formula & space group & theory & formation energy [eV/atom] \\
\hline
monoclinic K$_{2}$CaMn$_{2}$Te$_{4}$ & Cm & PET-OMat-S (machine-learned potential) & -0.84 \\